Computed values

- bare hexagonal La2O3(0001), intact adsorbed pyridine, coverage 0.83 per nm²: r2SCAN on r2SCAN+rVV10 geometries adsorbate-induced vacuum level shift relative to the adsorbate-free surface -0.46 eV
- α-cristobalite SiO$_2$ (101) with silanol number α$_{OH}$ = 4.9 nm⁻² (single silanols), adsorbed product of the step O-GaEt2* + O3 → O-GaEt(OOOEt)* (earlier: GaEt3 binds at O-H and loses Et as C2H6), adsorption density 0.61 nm⁻²: r2SCAN on r2SCAN+rVV10 geometries (remark: the product may have lower forms) adsorbate-induced vacuum level shift relative to the adsorbate-free surface 0.00 eV
- Si$_3$N$_4$(0001) (β phase, NH$_2$: 6.0 nm⁻², NH: 6.0 nm⁻²), intact adsorbed Hf(NMe2)4, adsorption density 0.67 nm⁻²: r2SCAN on r2SCAN+rVV10 geometries adsorbate-induced vacuum level shift relative to the adsorbate-free surface -0.05 eV
- hydroxylated anatase TiO2(001), with 4.7 terminal OH per nm², intact adsorbed MoF6, coverage 0.78 per nm²: r2SCAN on r2SCAN+rVV10 geometries (remark: the real surface's full reconstruction is left out; at best metastable, as a reacted form is lower) adsorbate-induced vacuum level shift relative to the adsorbate-free surface 0.33 eV
- (10-10) surface of AlN with one NH$_2$ group bound to each outermost aluminum atom and one hydrogen atom to each outermost nitrogen atom, adsorbed product of the step N-H* + SiCl4 → N-SiCl3* + HCl, adsorption density 1.08 nm⁻²: r2SCAN on r2SCAN+rVV10 geometries (remark: the product may have lower forms) adsorbate-induced vacuum level shift relative to the adsorbate-free surface 1.88 eV
- hydroxylated β-Ga2O3(010), with 5.8 terminal OH and 5.8 bridging OH per nm², adsorbed product of the step O-Sn(NMe2)3* + H2O → O-Sn(NMe2)2(OH)* + HNMe2 (earlier: Sn(NMe2)4 binds at O-H and loses NMe2 as HNMe2), coverage 0.73 per nm²: r2SCAN on r2SCAN+rVV10 geometries (remark: the product may have lower forms) adsorbate-induced vacuum level shift relative to the adsorbate-free surface -0.45 eV
- monoclinic ZrO$_2$(-111) hydroxylated to 4.5 bridged OH groups/nm², intact adsorbed HNMe2, adsorption density 0.75 nm⁻²: r2SCAN on r2SCAN+rVV10 geometries adsorbate-induced vacuum level shift relative to the adsorbate-free surface -0.38 eV